Calculated properties

amorphous SiO2 surface with an OH density of 4.1 nm⁻², MoO2Cl2 adsorbed on a full inhibitor layer of butylphosphonic acid (bound by BuPO3H2 + OH* → PC4H10O3* + H2O; 3.4 per nm²), less one molecule per cell,, 1.45 nm² surface unit cell
functional: r²SCAN+rVV10
remark: one patch of a glass that a learned potential made; the slab has a lower form
shortest oxygen–hydrogen distance, from the molecule to the surface: 1.75 Å
closest approach of the molecule's Mo to any inhibitor O atom: 2.05 Å
vertical position of the precursor's Mo atom relative to the topmost non-hydrogen atom of the unperturbed layer, positive above: -3.8 Å
adsorbate net charge from Bader analysis: -0.15 e